formula; symmetry; theory; result
Ba₂GeTe₂F₂; P4̄m2; PET-MAD-S 1.6 (machine-learned potential); lowest optical phonon at the zone centre (negative if imaginary) 34.30 cm⁻¹
CsYRuH₆; F4̄3m; N12; "lowest optical phonon at the zone centre (negative if imaginary) -162.3 cm⁻¹; mean electronic relative permittivity 5.730; long-wavelength refractive index (mean over directions) 2.394; birefringence (extraordinary less ordinary index) 0.000"
ReB₂; R3̄m; PET-OMAD-S (machine-learned potential); lowest optical phonon at the zone centre (negative if imaginary) 94.01 cm⁻¹
ordered ZnS₀.₇₅Se₀.₂₅; Pmm2; r2SCAN; "lowest optical phonon at the zone centre (negative if imaginary) 69.97 cm⁻¹; mean lattice thermal conductivity at 300 K 19.68 W/(m K); mean lattice thermal conductivity at 300 K with a single isotope of each element 20.82 W/(m K)"